Computed values

Q: What does DFT (r2SCAN) give for CuAu-I ordered InGaAs2 (space group P-4m2)?
A: The polycrystalline longitudinal sound velocity is 4.542 km s⁻¹, the polycrystalline transverse sound velocity is 2.579 km s⁻¹ and the Debye temperature (elastic) is 289.9 K.

Task: estimate the DFT-PBE result for ordered Sc₀.₈In₀.₂N (space group R3̄m, No. 166).
Answer: hole eff. mass (directional harmonic avg.) 0.397 m_0

Task: estimate the DFT-PBE result for KScHf2O6 (space group Amm2) (at 5 GPa).
Answer: distance from K to its farthest first-shell neighbor 3.590 Å and volume strain εV -3.389 %

Task: estimate the DFT-PBEsol result for BVO₄ (space group I4̄, No. 82) (-0.8% uniaxial strain along [110]).
Answer: electron band mass 2.68 m_0